Computed values

wurtzite cadmium(II) sulfide, Sb_S defect by r²SCAN+rVV10 (remark: this charge state isn't settled) -> Bader charge of the Sb atom in charge state +1 -0.18 e